Calculated properties

BiMg4Ga7Sn4N16 in I-4 was studied in r2SCANh, where its average volume per atom equals 13.0 Å3/atom.
Within r²SCAN, Ba3Ag4As4 in Immm is found to have an average volume per atom of 24.9 Å3/atom.